{"compound": "Li2Sr9Zn4O14", "space_group": "C2/m", "method": "hybrid DFT (HSE06)", "magnetic moment [μB/atom]": 0.00}